DFT results

r2SCAN gives an O atom (bonded to 2 Ga and 1 Zn; 3.25 Å from the defect) at interstitial H (charge -1; as a hydroxyl; nearest metals Ga at 2.4 Å, Ga at 2.5 Å, Zn at 2.6 Å, Zn at 2.7 Å and In at 2.8 Å) in a-InGaZnO (In:Ga:Zn = 1:3:2) (remark: not checked against measurements; a learned potential made the glass; metals trap two of the electrons, and in HSE06 such forms are almost never as stable as charge +1; without the cell's charged background, about 0.2 eV higher per unit of positive charge; with the core hole its sign may differ) an initial-state chemical shift of the O 1s binding energy from its mean in the defect-free film of 0.22 eV and an initial-state contribution to the O 1s binding energy shift, referenced to the same atom with no defect present of 0.05 eV.
r2SCAN gives an O atom (bonded to 4 Zn; 3.91 Å from the defect) at interstitial H (charge +1; as a hydroxyl; nearest metals Zn at 2.4 Å, In at 2.6 Å, Ga at 2.6 Å, In at 2.8 Å and In at 2.9 Å) in a-InGaZnO₄ model prepared by cooling at 270 K/ps (remark: not checked against measurements; a learned potential made the glass; without the cell's charged background, about 0.2 eV higher per unit of positive charge; with the core hole its sign may differ) an initial-state chemical shift of the O 1s binding energy from its mean in the defect-free film of 0.33 eV and an initial-state contribution to the O 1s binding energy shift, referenced to the same atom with no defect present of 0.04 eV.
r2SCAN gives an O atom (neighbours Ga at 1.82 Å (which has 4 O), Ga at 1.83 Å (4 O), Ga at 1.85 Å (4 O)) in Ga₂O₃ in the amorphous state (pristine, quenched model 3) (remark: not checked against measurements; a learned potential made the glass) an initial-state chemical shift of the O 1s binding energy from its mean in the defect-free film of 0.23 eV.
r2SCAN gives an O atom (bonded to 2 In and 2 Zn; 3.54 Å from the defect) at interstitial H (charge +1; as a hydroxyl; nearest metals In at 2.6 Å, In at 2.6 Å, Zn at 2.7 Å, Zn at 2.8 Å and Zn at 3.0 Å) in amorphous In-Zn-O with In:Zn = 2:1 (remark: not checked against measurements; a learned potential made the glass; includes a lasting rearrangement of the glass; without the cell's charged background, about 0.2 eV higher per unit of positive charge; with the core hole its sign may differ) an initial-state chemical shift of the O 1s binding energy from its mean in the defect-free film of 0.25 eV and an initial-state contribution to the O 1s binding energy shift, referenced to the same atom with no defect present of -0.01 eV.
r2SCAN gives an O atom (bonded to 2 In and 1 Ga; 3.67 Å from the defect) at interstitial H (charge +1; as a hydroxyl; nearest metals Zn at 2.3 Å, Zn at 2.3 Å, Zn at 2.5 Å, In at 2.6 Å and In at 2.7 Å) in a-InGaZnO (In:Ga:Zn = 3:1:2) (remark: not checked against measurements; a learned potential made the glass; without the cell's charged background, about 0.2 eV higher per unit of positive charge; with the core hole its sign may differ) an initial-state chemical shift of the O 1s binding energy from its mean in the defect-free film of 0.17 eV and an initial-state contribution to the O 1s binding energy shift, referenced to the same atom with no defect present of 0.12 eV.
r2SCAN predicts that an O atom (bonded to 2 In, 1 Ga and 1 Zn; 2.82 Å from the defect) at an O vacancy holding one H (charge -1; as H on metal; the missing O was bonded to 1 In, 1 Ga and 2 Zn; nearest metals In at 1.4 Å, In at 2.1 Å, In at 2.1 Å, Zn at 3.0 Å and Ga at 3.4 Å) in amorphous In-Ga-Zn oxide (In:Ga:Zn = 4:2:3) (remark: not checked against measurements; a learned potential made the glass; metals trap two of the electrons, and in HSE06 such forms are almost never as stable as charge +1; without the cell's charged background, about 0.2 eV higher per unit of positive charge; with the core hole its sign may differ) has an initial-state chemical shift of the O 1s binding energy from its mean in the defect-free film of 0.63 eV and an initial-state contribution to the O 1s binding energy shift, referenced to the same atom with no defect present of 0.06 eV.
r2SCAN gives an O atom (bonded to 3 In; 3.63 Å from the defect) at an O vacancy (charge 0; the missing O was bonded to 4 In; nearest metals In at 1.7 Å, In at 1.9 Å, In at 2.4 Å, In at 2.7 Å and In at 3.5 Å) in a-InGaZnO (In:Ga:Zn = 4:1:1) (remark: not checked against measurements; a learned potential made the glass; with the core hole its sign may differ) an initial-state chemical shift of the O 1s binding energy from its mean in the defect-free film of 0.52 eV and an initial-state contribution to the O 1s binding energy shift, referenced to the same atom with no defect present of 0.29 eV.
r2SCAN gives an O atom (bonded to 1 In and 3 Zn; 2.91 Å from the defect) at an O vacancy holding one H (charge -1; as H on metal; the missing O was bonded to 3 In and 1 Zn; nearest metals In at 1.7 Å, Zn at 2.0 Å, Zn at 2.2 Å, Zn at 2.7 Å and Zn at 3.0 Å) in amorphous In-Zn-O with In:Zn = 1:3 (remark: not checked against measurements; a learned potential made the glass; it may ionize in a larger cell; metals trap two of the electrons, and in HSE06 such forms are almost never as stable as charge +1; without the cell's charged background, about 0.2 eV higher per unit of positive charge; with the core hole its sign may differ) an initial-state chemical shift of the O 1s binding energy from its mean in the defect-free film of -0.51 eV and an initial-state contribution to the O 1s binding energy shift, referenced to the same atom with no defect present of -0.15 eV.